Computed values

NbNO5 in P4/nmm by MS1 -> energy of formation -1.1 eV per atom
Cs4RbKAs2 in P-6m2 by HSE -> energy of formation -0.3 eV per atom
ZrNb2WC4 in R3m by GGA-PBEsol -> energy of formation -0.5 eV per atom
CdCuGe2P3As in P1 by WC (remark: doubtful: it includes the strain energy of another functional's geometry) -> energy of formation 0.0 eV per atom
La2Pd4Al3Si in P-4m2 by optB86b-vdW (remark: doubtful: it includes the strain energy of another functional's geometry) -> energy of formation -0.9 eV per atom
CoRu6 in R-3m by MACE-MPA-0 (machine-learned potential) -> energy of formation 0.1 eV per atom
Cu2HgSiSe2Te2 in Ama2 by r²SCAN -> energy of formation -0.2 eV per atom
Sc2FeCo in P4/mmm by MACE-MPA-0 (machine-learned potential) -> energy of formation -0.2 eV per atom
Ag2Sb2MnSe6 in C2/c by GGA-PBEsol -> energy of formation -0.2 eV per atom
Mg2HgSe3 in C2/m by LDA (remark: doubtful: it includes the strain energy of another functional's geometry) -> energy of formation -0.9 eV per atom
ordered GaAs0.75Sb0.25 in P-4m2 by PET-OMAD-S (machine-learned potential) -> energy of formation -0.2 eV per atom
ordered Hf0.5Zr0.5S0.25Se1.75 in P3m1 by HSE (remark: doubtful: it includes the strain energy of another functional's geometry) -> energy of formation -1.6 eV per atom
W2MoS4Te2 in P3m1 by LDA (remark: doubtful: it includes the strain energy of another functional's geometry) -> energy of formation -0.7 eV per atom
NiIn5 in Pmma by GGA-PBEsol -> energy of formation -0.1 eV per atom
Ta2V2C3 in R3m by r²SCAN -> energy of formation -0.6 eV per atom
HfNbCrN3 in C2/m by r²SCAN (remark: not the ground state) -> energy of formation -1.3 eV per atom
Ru2PtPdNi4 in Pmm2 by WC (remark: doubtful: it includes the strain energy of another functional's geometry) -> energy of formation 0.2 eV per atom
HfSTe in P21/m by RPA@r2SCAN -> energy of formation -1.4 eV per atom
SrAuCuGe2 in I-4m2 by HSE (remark: doubtful: it includes the strain energy of another functional's geometry) -> energy of formation -0.4 eV per atom
SrCuTiH6 in F-43m by GGA-PBEsol -> energy of formation 0.0 eV per atom
Au5Zn in P-62m by AM05 -> energy of formation -0.1 eV per atom
SnGa4O7 in Pc by r²SCAN -> energy of formation -1.8 eV per atom
ordered CaS0.25Se0.75 in R-3m by r²SCAN -> energy of formation -2.3 eV per atom
Ta3MoSi2 in Fmm2 by GGA-PBEsol -> energy of formation -0.5 eV per atom